Computed values

r²SCAN+rVV10 run on Cs4Te2Se3S in Pm finished: max. AOFM for longitudinal acoustic waves = 15999.9 10⁻¹⁵ s³/kg, max. Brillouin FOM (n⁷p²/ρv) = 12136.1 10⁻⁹ m² s/kg, pressure dependence of the mean index of refraction d⟨n⟩/dP = 351.04 10⁻³ per GPa, stress-optical constant C_max = 858.5 per TPa
r²SCAN+rVV10 run on SiPF7(10-10) surface in R3m finished: surface energy γ = 0.1 J/m²